Computed values

Q: What does r2SCAN+U give for Pd$_3$NiCaO$_8$ (space group R-3m)?
A: The rms displacement of O along c at 298 K is 0.101 angstrom and the root-mean-square displacement of oxygen perpendicular to the c axis at 298 K is 0.073 angstrom.